First-principles data

Within MACE-MPA-0 (machine-learned potential), a zinc substitutional on tin (ZnSn) in SnCoRhTi [No. 216] (1 in 8) (remark: not the ground state) is found to have a ΔE_sub of -0.19 eV.

A tin substitutional on bismuth (SnBi) in BiBa2 [No. 139] (1 in 10) was studied in r2SCAN, where its ΔE_sub equals 0.81 eV.

A silicon substitutional on indium (SiIn) in Ga3InP3Sb [No. 6] (1 in 4) was studied in r2SCAN (remark: doubtful), where its ΔE_sub equals 0.78 eV.

A calcium substitutional on copper (CaCu) in T′-phase lanthanum cuprate (1 in 5) was studied in SevenNet-0 (machine-learned potential), where its ΔE_sub equals -3.96 eV.

An arsenic substitutional on selenium (AsSe) (site 4 of 5) in Sn4HfSe10 [No. 12] (1 in 20) was studied in r²SCAN+D3(BJ), where its ΔE_sub equals 1.78 eV.

Within BLYP, Ag substituting for Ni in ZrIr2Ni [P4/mmm] (1 in 8) (remark: doubtful: it includes the strain energy of another functional's geometry) is found to have a ΔE_sub of 1.14 eV.

Within MACE-MPA-0 (machine-learned potential), a sulfur substitutional on oxygen (SO) (site 1 of 4) in lead tetraborate [No. 31] (1 in 28) is found to have a ΔE_sub of 4.76 eV.

Within r2SCAN, Re substituting for Mo (next to 2 V and 6 W) in VW5Mo6 [Immm] (1 in 12) is found to have a ΔE_sub of -0.24 eV.

A manganese substitutional on cobalt (MnCo) (site 1 of 2) in CoMg [No. 227] (1 in 12) was studied in SevenNet-l3i5 (machine-learned potential), where its ΔE_sub equals 0.15 eV.

Within PBEsol, a germanium substitutional on arsenic (GeAs) in tilasite (MgCaAsO4F) (1 in 4) is found to have a ΔE_sub of 1.59 eV.

An aluminum substitutional on indium (AlIn) in In2ZnBa4 [No. 139] (1 in 8) was studied in SevenNet-l3i5 (machine-learned potential), where its ΔE_sub equals 0.96 eV.

Te substituting for Sb (site 3 of 5) in Ga4Al2AsSb5 [P3m1] (1 in 20) was studied in r2SCAN (remark: doubtful), where its ΔE_sub equals 0.26 eV.

A potassium substitutional on lanthanum (KLa) (next to 2 Ge and 1 In) in InLa4Ge [No. 11] (1 in 16) was studied in PBEsol, where its ΔE_sub equals 1.54 eV.

Within r2SCAN, a zinc substitutional on tantalum (ZnTa) in rock-salt tantalum monocarbide [No. 225] (1 in 27) is found to have a ΔE_sub of 3.41 eV.

Within SevenNet-l3i5 (machine-learned potential), Ge substituting for Ga in ScGa2AlN4 [Cmmm] (1 in 8) is found to have a ΔE_sub of 1.05 eV.

Ga substituting for Hf in 1T-HfTe2 [P-3m1] (1 in 9) was studied in PET-OMat-S (machine-learned potential) (remark: doubtful: it includes the strain energy of another functional's geometry), where its ΔE_sub equals 2.52 eV.